Formula & Symmetry & Theory & Result \\
\hline
La3Cu9In2 & Immm & DFT-r2SCAN & La 5d partial density of states at the Fermi level per eV per La atom 0.95; La 4f partial density of states at the Fermi level per eV per La atom 0.11; Cu 3d partial density of states at the Fermi level per eV per Cu atom 0.095; In 5s partial density of states at the Fermi level per eV per In atom 0.051; In 5p partial density of states at the Fermi level per eV per In atom 0.72 \\
Sc2Zr5O13 & R3 & r²SCAN shifted to the HSE06 gap & direct-transition absorption onset at α = 1 × 10⁴ cm⁻¹ 5.61 eV; calculated E_onset − E_g 0.16 eV; direct-transition absorption onset at α = 10 × 10⁴ cm⁻¹ 6.01 eV; absorption coefficient at 589 nm from direct transitions 0.00 per μm; photovoltaic efficiency limit of a 0.5 μm film from direct optical transitions 0.0 % \\